Simulation summary

crystal & space group & case & functional & remark & result \\
\hline
one excess Ge atom in amorphous carbon hydrogenated to 36 at.% H & - & E$_F$ = (E$_{VBM}$ + E$_{CBM}$)/2 & HSE06 on r2SCAN geometries & not checked against measurements; the glass is a bond-switching model; no lower charge was tried & most stable charge state 0.00 e \\
dissociation of adsorbed SiH$_3$Cl into SiH$_2$Cl* and H* on Si-terminated NbSi$_2$(10$\bar{1}$2) bearing 7.8 CH$_3$ per nm² & - & 1.53 nm² surface supercell & optB88-vdW//rev-vdW-DF2 & not checked against measurements; the surface itself rearranges; the layer rearranges into a higher form than its reference, and a lower one may exist; may include a further rebuilding of the surface & reaction energy (each species adsorbed separately) -0.49 eV \\
amorphous indium-gallium oxide (1:5 In:Ga) & - & Ga atom (bonded to 5 O; to 4 O without the defect; 2.64 Å from the defect) at interstitial H (charge -1; as a hydroxyl; nearest metals Ga at 2.4 Å, In at 2.6 Å, Ga at 2.6 Å, Ga at 2.9 Å and In at 3.2 Å) & r²SCAN & such values missed their lab check; a learned potential made the glass; metals trap two of the electrons, and in HSE06 such forms are almost never as stable as charge +1; includes a lasting rearrangement of the glass & quadrupole coupling C_Q of ⁷¹Ga 13.1 MHz; field-gradient asymmetry η 0.70 \\
Ru in place of one Al atom 2.1 Å below the Al/Ru-terminated RuAl(110) surface & - & - & BEEF-vdW on rescaled rev-vdW-DF2 geometries & the same calculation in rev-vdW-DF2 missed its lab check on pure metals; magnetic, but relaxed without spin; reference state: magnetic, but relaxed without spin & segregation energy (from the like site 4.2 Å deep, negative if this site is favored) 0.01 eV \\
hydroxylated α-cristobalite SiO$_2$(101) (single silanols, 4.9 OH/nm²) & - & band of the Si-O stretch of OH bonded to Si (mixed with the motion of the slab's own bonds; the lower in wavenumber of 2 such; one mode per cell) at the reacting site after the step O-Ru(C5H5)* + H2O → O-Ru(OH)* + CpH (earlier: RuCp2 binds at O-H and loses Cp as CpH), 1.6 nm² supercell & rev-vdW-DF2 & the product may have lower forms & mean length of the stretching bonds 1.643 Å \\
bare monoclinic HfO2(-111) & - & Cl atom (bonded to 2 Hf of the surface) of the adsorbed product of the step ZrCl4 → ZrCl3* + Cl*, coverage 0.76 per nm² & r2SCAN+rVV10 & the product may have lower forms & shortest bond length Cl-Hf (to the surface) 2.55 Å; longest bond length Cl-Hf (to the surface) 2.99 Å; height above the adsorbate-free surface's top heavy atom 0.9 Å \\
cluster of 3 Mn atoms on a single layer of 1T-SnS$_2$ & - & most stable isomer identified, with any surface reaction & rev-vdW-DF2 & the same calculation in r2SCAN+rVV10 missed its lab check; it reacts with the surface, and a lower structure may well be missing & binding energy per atom against isolated adatoms (positive if bound) 0.30 eV; binding energy per atom against free atoms (positive if bound) 3.84 eV \\
amorphous In-Ga-Zn-O (In:Ga:Zn = 3:2:1) & - & In atom (bonded to 6 O at 2.11 to 2.29 Å), defect-free, melt-quenched sample 3 & r²SCAN & such values missed their lab check, which had only other elements; a learned potential made the glass; the sign means little, as η is near 1 & quadrupole coupling C_Q of ¹¹⁵In 137 MHz; field-gradient asymmetry η 0.99 \\
amorphous In-Ga-Zn-O (In:Ga:Zn = 5:1:3) & - & O atom (bonded to 2 In and 1 Zn; 2.90 Å from the defect) at an O vacancy with one H 2.5 Å away (charge -1; as H on metal; the missing O was bonded to 2 In, 1 Ga and 1 Zn; the metals nearest to the vacant site are In at 1.8 Å, In at 1.9 Å, In at 2.7 Å, In at 3.3 Å and Ga at 3.6 Å) & r²SCAN & not checked against measurements; a learned potential made the glass; it may ionize in a larger cell; metals trap two of the electrons, and in HSE06 such forms are almost never as stable as charge +1; without the cell's charged background, about 0.2 eV higher per unit of positive charge; with the core hole its sign may differ & initial-state O 1s binding-energy shift (relative to its element's mean in the defect-free film) -0.37 eV; initial-state O 1s binding-energy shift (relative to the same atom without the defect) 0.39 eV \\
CH$_3$NC(CH$_3$)NCH$_2$ adsorbed on the Co/Si-terminated CoSi$_2$(110) surface & - & - & RPBE//rev-vdW-DF2 & the same calculation in rev-vdW-DF2 missed its lab check on binding energies & harmonic free energy of adsorption at 10 Pa (200 °C) -0.48 eV; harmonic free energy of adsorption at 10 Pa (300 °C) -0.17 eV; harmonic free energy of adsorption at 10 Pa (400 °C) 0.14 eV \\
m-ZrO$_2$ & - & point defect $\mathrm{Os_{Zr}}$, charge +2, spin 1, about C1 symmetry, nucleus: O with 1 Os at 1.98 Å and 2 Zr at 2.13 Å, 1.98 Å from the atom with the most spin & HSE06 & - & net p spin on the atom (in its PAW sphere) 0.031 electrons \\
bixbyite In2O3 & Ia-3 & Si on In's site next to Ti on In's site, charge +2, C1 symmetry, local vibrational mode: the 2nd highest of 5 found about its light atoms, mainly a stretch of O-Si & RPBE at r2SCAN's lattice & its lab check passed, but had no case like this & harmonic wavenumber 736 cm-1 \\